DFT results

When Ag15AuHg3In5 (C2/m) is calculated with r2SCAN, the net magnetization is 0.00 μB/atom.